formula; space group; method; result
monoclinic C26H12Cl4GaSe14; P2_1/m, No. 11; TM; calculated band gap 0.00 eV
tetragonal NbPt6Zn; P4/mmm, No. 123; PET-OMat-S (machine-learned potential); volume 15.6 Å³/atom
monoclinic NbPtS2Te2; P2/m, No. 10; vdW-DF-cx; energy of formation -0.57 eV/atom
LiVRuSi; F-43m; GGA-PBEsol; volume 12.2 Å³/atom